DFT results

Ga_B in Pt₃B₂ (space group No. 167) (1 in 16) was studied in HSE06, where its substitution energy equals 0.05 eV.